DFT results

DFT-LDA run on Sc2SbTe (R3m) finished: enthalpy of formation = -1.15 eV per atom
AM05 run on Y3GaAlSb5 (R3m) (remark: doubtful: it includes the strain energy of another functional's geometry) finished: enthalpy of formation = -0.28 eV per atom
MACE-MPA-0 (machine-learned potential) run on La2Ba2S3OCl2 (Pm) finished: enthalpy of formation = -2.33 eV per atom
DFT (PBEsol) run on Au2InSi3 (P-4m2) finished: enthalpy of formation = 0.11 eV per atom
DFT (r2SCAN) run on In4AlBi4Sb (P1) finished: enthalpy of formation = -0.10 eV per atom
optB88-vdW run on ZrHfRu2 (P4/mmm) finished: enthalpy of formation = -0.78 eV per atom
TM run on MgCd4S2Se3 (R3m) finished: enthalpy of formation = -0.70 eV per atom
MACE-MPA-0 (machine-learned potential) run on RuAuZn2 (P4/mmm) finished: enthalpy of formation = -0.12 eV per atom
MACE-MPA-0 (machine-learned potential) run on CuScTe2 (R3m) finished: enthalpy of formation = -0.60 eV per atom
hybrid DFT (HSE06) run on NaLi2As (R3m) finished: enthalpy of formation = -0.65 eV per atom
DFT (r2SCAN) run on CaSnAs2 (I-42d) finished: enthalpy of formation = -0.62 eV per atom
DFT (r2SCAN) run on Ba2AuCu (P4/mmm) finished: enthalpy of formation = -0.32 eV per atom
DFT-LDA run on AgAlSiSe4 (I-4) finished: enthalpy of formation = -0.48 eV per atom
DFT (r2SCAN) run on In3BN2P2 (Pm) finished: enthalpy of formation = -0.12 eV per atom
r²SCAN-L run on Sr2ZnO2Br2 (C2/m) finished: enthalpy of formation = -2.37 eV per atom
r²SCAN+D3(BJ) run on MgGa2Te4 (R-3m) finished: enthalpy of formation = -0.55 eV per atom